CaAs4 (P21/c) by vdW-DF3-opt1 → ΔH<sub>f</sub> -0.4 eV/atom
Hg8Ge (I4/mmm) by PET-MAD-S 1.6 (machine-learned potential) → ΔH<sub>f</sub> 0.2 eV/atom
CoVAl (I4mm) by LDA (remark: doubtful: it includes the strain energy of another functional's geometry) → ΔH<sub>f</sub> -0.3 eV/atom
SnHg<sub>4</sub>Te<sub>4</sub>Se (Cm) by HSE06 → ΔH<sub>f</sub> -0.2 eV/atom
MgZnHg<sub>4</sub>Se<sub>6</sub> (magnesium zinc mercury selenide) (Cm) by PET-OMat-S+D3(BJ) (machine-learned potential) → ΔH<sub>f</sub> -0.4 eV/atom
bismuth orthotantalate (BiTaO<sub>4</sub>) (P2/c) by LDA (remark: doubtful: it includes the strain energy of another functional's geometry) → ΔH<sub>f</sub> -2.5 eV/atom
intermetallic V<sub>2</sub>MnPd<sub>9</sub> (P4/mmm) by r2SCAN+rVV10 → ΔH<sub>f</sub> -0.3 eV/atom
Bi2Te3-type indium sesquitelluride (R-3m) by vdW-DF-C09 → ΔH<sub>f</sub> -0.3 eV/atom; vs measured: In2Te3 (F-43m): formation enthalpy = -191.6 kJ/mol (298.15 K)
YIn<sub>2</sub>AlN<sub>4</sub> (yttrium indium aluminum nitride) (P4/mmm) by LDA (remark: doubtful: it includes the strain energy of another functional's geometry) → ΔH<sub>f</sub> -0.7 eV/atom
intermetallic Ir<sub>3</sub>Rh<sub>3</sub>Pt<sub>2</sub>Al<sub>8</sub> (Fmm2), Fmm2 order with 71% unlike pairs by MS1 (remark: doubtful: it includes the strain energy of another functional's geometry) → ΔH<sub>f</sub> -1.1 eV/atom
ordered Cd<sub>0.5</sub>Zn<sub>0.5</sub>Se<sub>0.875</sub>Te<sub>0.125</sub> (P3m1) by MACE-MPA-0+D3(BJ) (machine-learned potential) → ΔH<sub>f</sub> -0.6 eV/atom
GePt<sub>2</sub>S<sub>4</sub>Se<sub>2</sub> (P3m1) by LDA (remark: doubtful: it includes the strain energy of another functional's geometry) → ΔH<sub>f</sub> -0.4 eV/atom
ordered In<sub>0.2</sub>Al<sub>0.8</sub>P<sub>0.2</sub>Sb<sub>0.8</sub> (R3m) by r2SCAN → ΔH<sub>f</sub> -0.3 eV/atom
K<sub>2</sub>TlBr<sub>3</sub> (potassium thallium bromide) (Immm) by PET-OMat-S (machine-learned potential) → ΔH<sub>f</sub> -1.6 eV/atom
Ni6Al5Pb (Cmmm) by MS-B86bl (remark: doubtful: it includes the strain energy of another functional's geometry) → ΔH<sub>f</sub> -0.5 eV/atom
intermetallic Sr<sub>4</sub>Zn (I4/mmm) by HSE06 → ΔH<sub>f</sub> 0.0 eV/atom